First-principles data

DD-r²SCANH with spin-orbit coupling gives SrAs2O4 (No. 12) a calculated band gap of 6.01 eV. DFT (r2SCAN) gives Zn3BeSe4 (No. 215) a calculated least direct gap of 2.48 eV and a calculated band gap with spin-orbit coupling of 2.35 eV. DFT (r2SCAN) gives HfWRe(110) (No. 74) a work function of 4.08 eV. the study of adsorption in HSE06+D4 (starting from r²SCAN's structures) predicts that Sc3SiTe2(131) (No. 12) has an adsorption energy of H by HSE06+D4 of -0.03 eV. DFT (r2SCAN) predicts that Sc3ZnO (Pm-3m) has a formation energy of -1.52 eV per atom. DFT (r2SCAN) gives Nb3Au2(110) (No. 139) (slab: large) an adsorption energy of F by r2SCAN of -2.152 eV. DFT (r2SCAN) predicts that Zr2FeGe2 (No. 12) has a bulk modulus of 137 GPa. DFT (r2SCAN) gives the (120) surface of Ca2InPN4 (Pmn21) (remark: perhaps lowered by a distortion) a surface energy of 0.99 J/m². r²SCAN+rVV10, from the elastic constants predicts that Sc5As3 (Pnma) has a longitudinal sound speed of a polycrystal of 5.86 km/s, a shear sound speed of a polycrystal of 3.30 km/s and a Debye temperature from the elastic constants of 404 K. hybrid DFT (HSE06) predicts that Mo13O33 (C2) has a density of 4.92 g/cm³. r²SCAN, for its lowest face predicts that rhombohedral Al4C3 (R-3m) has a surface energy of 1.22 J/m² and an ionisation energy of the face of 4.13 eV. HSE06 with spin-orbit coupling where it matters, at 300 K predicts that ZnBeSi2N4 (No. 82) has a density-of-states mass of the electrons in HSE06 of 0.44 mₑ.